Computed values

reorganized amorphous HfO2 surface with F after removal of 1.7 O/nm² and addition of 2 F in place of each, 1.20 nm² slab cell by r2SCAN+rVV10 (remark: a rebuilt layer, which a real surface needn't reach; one patch of a glass that a learned potential made) → mean Bader charge before the modification (surface Hf bonded to 1 F of the added atoms) 2.72 e, mean Bader charge after the modification (surface Hf bonded to 1 F of the added atoms) 2.77 e, mean length of the intact back bonds to F, O before the modification (surface Hf bonded to 1 F of the added atoms) 2.118 Å, mean length of the intact back bonds to F, O after the modification (surface Hf bonded to 1 F of the added atoms) 2.179 Å
initially bare NiSi(010), in the setting Pnma, whose b is the shortest axis, after adsorbing 10.6 S per nm², 1.13 nm² cell by r2SCAN+rVV10 (remark: a rebuilt layer, which a real surface needn't reach; the starting surface has a lower form) → mean Bader charge before the modification (lifted surface Si bonded to 4 S of the added atoms) 0.30 e, mean Bader charge after the modification (lifted surface Si bonded to 4 S of the added atoms) 2.52 e
monoclinic WO3 with 3.7 S-for-O substitutions per nm² on its originally clean (001) facet, 1.08 nm² slab cell by r2SCAN+rVV10 → mean Bader charge before the modification (surface W bonded to 1 S of the added atoms) 3.12 e, mean Bader charge after the modification (surface W bonded to 1 S of the added atoms) 2.80 e, mean length of the intact back bonds to O before the modification (surface W bonded to 1 S of the added atoms) 2.008 Å, mean length of the intact back bonds to O after the modification (surface W bonded to 1 S of the added atoms) 2.009 Å
clean (110) surface of GaAs following HBr adsorption to a coverage of 8.9 molecules/nm², 1.35 nm² slab cell by r2SCAN+rVV10 (remark: a rebuilt layer, which a real surface needn't reach) → mean Bader charge before the modification (lifted surface Ga bonded to 1 Br of the added atoms) 0.68 e, mean Bader charge after the modification (lifted surface Ga bonded to 1 Br of the added atoms) 0.98 e
Rh(100) slab, initially bare, with F surface coverage of 10.5 atoms per square nanometre, 1.15 nm² slab cell by r2SCAN+rVV10 (remark: its electronic state is in doubt) → mean Bader charge before the modification (surface Rh bonded to 1 F of the added atoms) -0.04 e, mean Bader charge after the modification (surface Rh bonded to 1 F of the added atoms) 0.31 e, mean length of the intact back bonds to Rh before the modification (surface Rh bonded to 1 F of the added atoms) 2.650 Å, mean length of the intact back bonds to Rh after the modification (surface Rh bonded to 1 F of the added atoms) 2.639 Å
a rearranged form of hydroxylated tetragonal SrTiO3(001), SrO-ended, with OH that bridge two Sr and lattice OH, after replacing 5.0 OH per nm² by Cl, 1.21 nm² cell by r2SCAN+rVV10 (remark: a rebuilt layer, which a real surface needn't reach) → mean Bader charge before the modification (lifted surface Sr bonded to 4 Cl of the added atoms) 1.63 e, mean Bader charge after the modification (lifted surface Sr bonded to 4 Cl of the added atoms) 1.64 e, mean length of the intact back bonds to O before the modification (lifted surface Sr bonded to 4 Cl of the added atoms) 2.532 Å, mean length of the intact back bonds to O after the modification (lifted surface Sr bonded to 4 Cl of the added atoms) 2.416 Å
initially bare Si0.5Ge0.5(100), with buckled dimers (p(2×2)), after adsorbing 8.2 H per nm², 1.23 nm² cell by r2SCAN+rVV10 (remark: a rebuilt layer, which a real surface needn't reach; one random arrangement of the alloy) → mean Bader charge before the modification (surface Ge bonded to 1 H of the added atoms) 0.03 e, mean Bader charge after the modification (surface Ge bonded to 1 H of the added atoms) 0.15 e, mean length of the intact back bonds to Ge, Si before the modification (surface Ge bonded to 1 H of the added atoms) 2.489 Å, mean length of the intact back bonds to Ge, Si after the modification (surface Ge bonded to 1 H of the added atoms) 2.434 Å
a rearranged form of amorphous Si3N4 with NH2 and NH, after adsorbing 5.2 HF per nm², 1.16 nm² cell by r2SCAN+rVV10 (remark: a rebuilt layer, which a real surface needn't reach; one patch of a glass that a learned potential made; the starting surface has a lower form) → mean Bader charge before the modification (lifted surface N bonded to 1 H of the added atoms) -2.40 e, mean Bader charge after the modification (lifted surface N bonded to 1 H of the added atoms) -1.62 e, mean length of the intact back bonds to Si before the modification (lifted surface N bonded to 1 H of the added atoms) 1.728 Å, mean length of the intact back bonds to Si after the modification (lifted surface N bonded to 1 H of the added atoms) 1.704 Å
initially clean α-Al2O3(1-102) surface with 0.8 O atoms per nm² each replaced by 2 Cl, 1.22 nm² slab cell by r2SCAN+rVV10 → mean Bader charge before the modification (surface Al bonded to 1 Cl of the added atoms) 2.58 e, mean Bader charge after the modification (surface Al bonded to 1 Cl of the added atoms) 2.57 e, mean length of the intact back bonds to O before the modification (surface Al bonded to 1 Cl of the added atoms) 1.880 Å, mean length of the intact back bonds to O after the modification (surface Al bonded to 1 Cl of the added atoms) 1.913 Å
hydroxylated monoclinic ZrO2(001), with 7.5 bridging OH per nm², after replacing 3.7 OH per nm² by Br, 1.07 nm² cell by r2SCAN+rVV10 → mean Bader charge before the modification (surface Zr bonded to 1 Br of the added atoms) 2.66 e, mean Bader charge after the modification (surface Zr bonded to 1 Br of the added atoms) 2.62 e, mean length of the intact back bonds to O before the modification (surface Zr bonded to 1 Br of the added atoms) 2.137 Å, mean length of the intact back bonds to O after the modification (surface Zr bonded to 1 Br of the added atoms) 2.109 Å
initially bare (100) surface of NbN after replacing 10.3 N per nm² with 3 F each, 0.78 nm² slab cell by r2SCAN+rVV10 (remark: a rebuilt layer, which a real surface needn't reach; the slab may be too thin) → mean Bader charge before the modification (lifted surface Nb bonded to 3 F of the added atoms) 1.60 e, mean Bader charge after the modification (lifted surface Nb bonded to 3 F of the added atoms) 1.66 e, mean length of the intact back bonds to N before the modification (lifted surface Nb bonded to 3 F of the added atoms) 2.296 Å, mean length of the intact back bonds to N after the modification (lifted surface Nb bonded to 3 F of the added atoms) 2.078 Å
clean (110) surface of InP following HCl adsorption to a coverage of 6.1 molecules/nm², 1.47 nm² slab cell by r2SCAN+rVV10 (remark: a rebuilt layer, which a real surface needn't reach) → mean Bader charge before the modification (lifted surface In bonded to 3 Cl of the added atoms) 0.87 e, mean Bader charge after the modification (lifted surface In bonded to 3 Cl of the added atoms) 1.53 e, mean length of the intact back bonds to P before the modification (lifted surface In bonded to 3 Cl of the added atoms) 2.509 Å, mean length of the intact back bonds to P after the modification (lifted surface In bonded to 3 Cl of the added atoms) 2.576 Å